Crystal, Symmetry, System, Theory, Result
V2Ni7, C2/m, keeping the Ta2Ni7 lattice, LAK, electronic density of states near the Fermi level (within about 0.2 eV) 1.018 states/eV per atom
titanium, P6/mmm, -, HSEsol, electronic density of states near the Fermi level (within about 0.2 eV) 0.483 states/eV per atom; average vF 2.444 10⁵ m/s
Sr2ScPt4Ga3, P-4m2, -, HSE06, electronic density of states near the Fermi level (within about 0.2 eV) 0.303 states/eV per atom
CaBi2NbO6, R3, -, PBEsol, electronic density of states near the Fermi level (within about 0.2 eV) 0.218 states/eV per atom
Au2AgCu2Zn2, C2/m, -, BEEF-vdW, electronic density of states near the Fermi level (within about 0.2 eV) 0.280 states/eV per atom
PdSn5Sb4, I4/mmm, -, PBEsol, electronic density of states near the Fermi level (within about 0.2 eV) 0.568 states/eV per atom
Pt4Cu3Al, I4/mmm, -, HSE06, electronic density of states near the Fermi level (within about 0.2 eV) 0.258 states/eV per atom
CaMgCu2P2, P-3m1, -, optPBE-vdW, electronic density of states near the Fermi level (within about 0.2 eV) 0.065 states/eV per atom